Crystal & Space group & Case & Method & Result \\
\hline
CrB4 & Immm & - & DFT (LDA) & electronic DOS in a window of about ±0.2 eV centered on the Fermi energy 0.103 states/eV per atom \\
ordered Cd$_{0.5}$Zn$_{0.5}$S$_{0.5}$Se$_{0.5}$ & P3m1 & Br substitutional on S (next to 4 Zn), 25% Br substitution & DFT-PBE & unit-cell parameter a 4.195 Å; c lattice constant 13.86 Å; mean dopant–neighbour distance over the 4 closest atoms 2.735 Å; relative change in volume per atom 6.456 % \\
ZrMoTe$_8$ (zirconium molybdenum telluride) & P422 & neutral Mo vacancy, 40-atom simulation cell, with respect to the elemental phases & DFT-PBE & formation energy E$_f$ 1.9 eV \\
Cr3Si-type trimolybdenum silicide & - & neutral Mo vacancy, periodic cell with 32 atoms & DFT-PBEsol & electronic DOS in a window of about ±0.4 eV centered on the Fermi energy 0.514 states/eV per atom \\